Simulation summary

The 119Sn Mössbauer spectrum of SnNb3S6 [P63/mcm] was studied in DFT-r2SCAN, where its Sn isomer shift δ (vs. CaSnO₃ or SnO₂) equals 3.83 mm/s, its quadrupolar splitting for Sn equals 0.15 mm/s, its zz component of the Sn electric-field-gradient tensor in its principal axis system equals -1.76 ×10²¹ V/m² and its electric field gradient asymmetry η at the tin nucleus equals 0.00.

Within DFT-r2SCAN, Be₁₃Ba [Fm3̄c] is found to have a barium 5d density of states at the Fermi energy per eV per barium atom of 0.28.

Within r²SCAN+U, FeNi₂O₄ [Fd3̄m] is found to have a wavelength of the dip in reflectivity of 620 nm and a minimum reflectance of the dip of 13 %.

Zr₂Tl₃LiS₆ [C2/m] was studied in r²SCAN with spin–orbit coupling, where its valence-band spin-splitting energy equals 0.00 meV, its valence-band spin-splitting constant equals 0.00 eV Å, its energy separation of the spin-split conduction bands equals 0.00 meV and its linear spin-splitting coefficient of the conduction band equals 0.00 eV Å.

Within DFT-HSE06, SrTiF₆·2H₂O [P2₁/c] is found to have a calculated bandgap energy of 6.3 eV.

ZnIr₂Rh₆ [C2/m] was studied in DFT-r2SCAN, where its calculated E_gap with SO coupling equals 0.00 eV.

Within DFT-r2SCAN, In₄Pd₅Mn [P4/mmm] is found to have a local magnetic moment on Mn of 4.18 μB.

Within DFT-r2SCAN, Sr(IO3)2 [P-1] is found to have an enthalpy of formation of -1.1 eV/atom. Measurements on it find a formation enthalpy of -1019.2 kJ/mol (298 K).